Simulation summary

At the r2SCAN level, rhombohedral Li2MgZnN2 (#160) shows a length of lattice vector a of 3.475 Å and a cell parameter along the c axis of 16.99 Å.
According to r2SCAN, an Al_{Ga} center in tetragonal Ga4NPAs2 (#121) (1 out of 16) has a length of lattice vector a of 5.330 Å, a cell parameter along the c axis of 10.54 Å, an average nearest-neighbor distance at the doped site of 1.922 Å and a ΔV/V (per-atom volumes) of -0.113 %.
According to r2SCAN, tetragonal YTaO4 (#109) has a length of lattice vector a of 6.918 Å, a cell parameter along the c axis of 6.627 Å, a calculated density of 6.992 g/cm³, an average nearest-neighbor distance ⟨d_NN⟩ of 2.004 Å and a minimum distance between any two atoms of 1.901 Å. Experiment gives YTaO4 (phase not stated) a density of 7.5 g/cm³ (Nb-activated phosphor).
According to r2SCAN, tetragonal Ni15PdPt16 (#139) has a length of lattice vector a of 7.663 Å and a cell parameter along the c axis of 14.46 Å.
At the HSE06 level, orthorhombic Al2NP (#26) shows a length of lattice vector a of 3.468 Å, a unit-cell parameter b of 6.037 Å, a cell parameter along the c axis of 5.614 Å, a calculated density of 2.795 g/cm³, an average nearest-neighbor distance ⟨d_NN⟩ of 2.023 Å and a minimum distance between any two atoms of 1.907 Å.
According to r2SCAN, hexagonal BaZnGa (#194) has a length of lattice vector a of 4.398 Å and a cell parameter along the c axis of 10.28 Å.
At the r2SCAN level, hexagonal Y3MnAlS7 (#173) (remark: not the ground state) shows a length of lattice vector a of 9.681 Å and a cell parameter along the c axis of 6.172 Å. As measured, it has a = 9.626, c = 6.12 Å.
At the r2SCAN level, Sn substituting for Bi (12-fold site) in Ba5Bi2O2 (P4/mmm) (1 in 8) shows a length of lattice vector a of 5.387 Å, a cell parameter along the c axis of 10.70 Å, an average distance from the impurity site to the 12 nearest atoms of 3.948 Å and a ΔV/V (per-atom volumes) of 0.015 %.
At the r2SCAN level, a F_{O} center in tetragonal CsRb2IrO4 (#119) (1 out of 16) shows a length of lattice vector a of 6.610 Å, a cell parameter along the c axis of 7.706 Å, an average nearest-neighbor distance at the doped site of 2.230 Å and a ΔV/V (per-atom volumes) of 0.455 %.
According to r2SCAN, a Ge_{P} center in tetragonal InGa3P2As2 (#115) (1 out of 8) has a length of lattice vector a of 3.992 Å, a cell parameter along the c axis of 11.52 Å, an average distance from the impurity site to the 4 nearest atoms of 2.433 Å and a ΔV/V (per-atom volumes) of 0.779 %.
According to r2SCAN, an In_{Pt} center in L10 FePt (#123) (1 out of 16) has a length of lattice vector a of 2.731 Å, a cell parameter along the c axis of 3.766 Å, an average distance from the impurity site to the 12 nearest atoms of 2.764 Å and a ΔV/V (per-atom volumes) of 1.039 %.
At the HSE06 level, a Rh_{Mg} center in tetragonal MgC2 (#136) (1 out of 16) shows a length of lattice vector a of 3.918 Å, a cell parameter along the c axis of 4.902 Å and a ΔV/V (per-atom volumes) of -1.462 %.